In3Ga2P2Sb3 (C2), +0.8% biaxial strain in the (010) plane by PBEsol+D3(BJ) (remark: doubtful: the gap is so narrow that the bands may be crossed or inverted) => computed electronic band gap 0.02 eV
B3 beryllium monosulfide, pressurized to 1.5 GPa by HSE => computed electronic band gap 4.12 eV; vs experimental value: BeS (F-43m) at ambient pressure: band gap = 5.5 eV